formula	space group	case	functional	remark	result
bare, unpassivated (100) TiN	-	surface N atom (bonded to 5 Ti, and to Hf of the adsorbate; 0.1 Å above the adsorbate-free surface's top heavy atom) beside intact adsorbed Hf(NMe2)4, coverage 0.86 per nm²	PBEsol ΔSCF on r2SCAN+rVV10 geometries	its lab check passed, but had no case like this	binding energy of the N 1s photoemission line (zero at the Fermi level, calibrated using one measured line) 397.40 eV; N 1s CLS relative to the substrate component -0.03 eV
uncovered (111) face of CoSi2 with a terminal silicon–cobalt–silicon trilayer	-	C atom (bonded to 3 H and Si; one of 2 alike) of intact adsorbed SiMe2(NMe2)2, coverage 0.91 per nm²	r2SCAN ΔSCF on r2SCAN+rVV10 geometries	its lab check passed, but had no case like this; the hole is probably overscreened in this small cell	binding energy of the C 1s photoemission line (zero at the Fermi level, calibrated using one measured line) 284.93 eV
amorphous In-Zn oxide (In:Zn = 1:5)	-	Zn atom (bonded to 3 O and 1 H; to 4 O without the defect; 1.67 Å from the defect) at interstitial H (charge -1; as H on metal; nearest metals Zn at 1.7 Å, Zn at 1.7 Å, In at 2.7 Å, In at 3.0 Å and Zn at 3.0 Å)	r²SCAN	such values missed their lab check; a learned potential made the glass; usually not the lowest form at this charge	QCC C_Q for Zn-67 13.8 MHz; η (EFG) 0.78
an isolated pair of neutral Li and Pb atoms	-	lowest electronic state found	scalar-relativistic r2SCAN	-	energy of the next electron configuration found above the lowest at 0.125 Å separation 0.99 eV; energy of the next electron configuration found above the lowest at 0.8 Å separation 0.85 eV; energy of the next electron configuration found above the lowest at 0.9 Å separation 0.45 eV; energy of the next electron configuration found above the lowest at 1 Å separation 0.38 eV; energy of the next electron configuration found above the lowest at 1.1 Å separation 0.37 eV; energy of the next electron configuration found above the lowest at 1.2 Å separation 0.32 eV
the reaction Ir(Me-amd)(CO)* → Ir(Me-amd)* + CO* on Ir(111)	-	Me-amd: N,N'-dimethylacetamidinate	harmonic transition-state theory on optB88-vdW//rev-vdW-DF2	the same calculation in rev-vdW-DF2 missed its lab check on barriers	log10 of the forward rate constant in s⁻¹ at 200 °C 9.3; log10 of the forward rate constant in s⁻¹ at 300 °C 10.3; log10 of the forward rate constant in s⁻¹ at 400 °C 11.0; log10 of the reverse rate coefficient in s⁻¹ per surface site at 300 °C, for unit coverages of the reacting species 8.2
Ru(0001) with a single adatom	-	reaction Ru(acac)2* + Hacac(g) → Ru(acac)3* + 0.5 H2(g) at the added Ru atom (originally bonded to 3 Ru), 1.57 nm² cell	RPBE//r2SCAN+rVV10	not checked against measurements; crowded by its periodic images; its electronic state is in doubt	ΔE_rxn for the ligand-uptake step 1.14 eV
the gas-phase reaction Si(nPr)(OMe)3 + HF → Si(nPr)F(OMe)2 + MeOH	-	-	CCSD(T)//PBE0-D3(BJ)	not checked against measurements	ΔH_rxn at 298 K -40.7 kJ mol⁻¹
LuOs2	No. 194	-	r²SCAN	not checked against measurements	AFS (sum of spin-up and spin-down) 28.9 Å⁻²; ⟨vF⟩ 3.52 ×10⁵ m/s; DOS at EF 1.01 states/(eV atom)